Computed values

Pd2AgSb (Fm-3m) | PBEsol | E_form -0.3 eV/atom
Hf5Pt3 (P6_3/mcm), neutral vacancy on the Pt sublattice, 32-atom cell, Pt-rich | MS-PBEl (remark: doubtful: it includes the strain energy of another functional's geometry) | formation enthalpy 4.5 eV
ramsdellite TiO2 (Pnma), Na at the Ti position, 1 in 8 | HSE06 | lattice parameter a 9.952 Å | lattice parameter b 2.987 Å | lattice parameter c 4.932 Å | mean dopant-site bond length (CN = 6) 2.274 Å | ΔV/V (per-atom volumes) 7.579 %
MgSn5 (P-62m) | rev-vdW-DF2 | density of electronic states g(E) within roughly 0.2 eV on either side of the Fermi level 0.504 states/eV per atom
Ni6ZnSn (P-6m2) | v2-sregTM | density of electronic states g(E) within roughly 0.4 eV on either side of the Fermi level 0.944 states/eV per atom | electron spin polarization in an energy window around EF -30.47 % | largest atomic spin magnetic moment 0.242 μB
YNi2In(10-10) surface (P6_3/mmc), 11.3 Å film | r2SCAN+rVV10 | theoretical VBM–CBM gap 0.0 eV
Cd2Hg2STe3 (Pmm2), neutral vacancy on the Cd sublattice (next to 2 S and 2 Te), 32-atom cell, from the pure elements | r2SCAN | formation enthalpy 2.8 eV
Pd2B (Pnnm) | TM | density of electronic states g(E) within roughly 0.4 eV on either side of the Fermi level 0.266 states/eV per atom
Zr5Sn3P (P6_3/mcm), Pb at the Sn position, 1 in 12 | PBEsol | density of electronic states g(E) within roughly 0.4 eV on either side of the Fermi level 0.513 states/eV per atom
Zr3B4 (Immm) | r2SCAN+rVV10 | E_form -0.9 eV/atom
Tl4ZrTe4 (C2/m), Sb at the Te position (next to 4 Tl and 2 Zr), 1 in 12 | PBEsol | theoretical gap between the highest occupied and lowest unoccupied levels 0.000 eV
CsCaN3O6 (R3), K at the Cs position, 1 in 4 | vdW-DF-cx | theoretical maximum gap around the Fermi energy 2.729 eV | theoretical gap between the highest occupied and lowest unoccupied levels 2.729 eV
PdSnSe3, P substituting for Se (next to 3 Pd) in a sheet, 1 in 12 | HSE06 | WF 5.4 eV
BiTe2Br4 (P-1) | HSE06+D3 | theoretical VBM–CBM gap 1.6 eV
CaCuSn (Pnma), neutral Sn-on-Ca antisite defect, 24-atom cell, from the pure elements | r2SCAN | formation enthalpy 2.3 eV
Zr2TaNb3N6 (Pm), O substituting for N (next to 3 Nb and 3 Zr), 1 in 12 | r2SCAN | density of electronic states g(E) within roughly 0.4 eV on either side of the Fermi level 0.312 states/eV per atom
W3Rh5 (Amm2) | r2SCAN | lattice parameter a 4.390 Å | lattice parameter b 5.466 Å | lattice parameter c 9.567 Å
Sr2Sb2Te, (101)-oriented film, about 12 Å thick (on the ordered crystal's own axes), with Bi for the outermost Sb | HSE06 | theoretical VBM–CBM gap 0.5 eV
CaLa3Te4 (Cmmm) | LDA | density of electronic states g(E) within roughly 0.4 eV on either side of the Fermi level 0.491 states/eV per atom
ZrPd2Si2 (Cmc2_1), neutral vacancy on the Si sublattice (5-fold site), 30-atom cell, from the pure elements | PBEsol | formation enthalpy 2.3 eV
Sc3RhGa3Si2 (P-62m), (10-10) surface, 5.7 Å film | HSE06 | WF 3.7 eV
orthorhombic Cu2ZnGeS4, Cd at the Cu position, 1 in 8 | LDA | theoretical gap between the highest occupied and lowest unoccupied levels 0.000 eV
Cu2Ge3O8(100) surface (C2/m), 9.6 Å film | HISS (remark: not the ground state) | net magnetization 0.2 μB per atom
MgCd2STe2 (P3m1) | r2SCAN | theoretical VBM–CBM gap 0.9 eV